Simulation summary

At the r²SCAN level, non-crystalline Ta0.64Hf0.36O2.32 (remark: a learned potential made the glass) shows a static dielectric constant of 16.295.
According to r²SCAN, non-crystalline silicon boron aluminum zirconium oxynitride (B/(Si+B+Al+Zr) = 0.28, Al/(Si+B+Al+Zr) = 0.27, Zr/(Si+B+Al+Zr) = 0.16, N/(N+O) = 0.19) (remark: a learned potential made the glass) has a static dielectric constant of 7.778.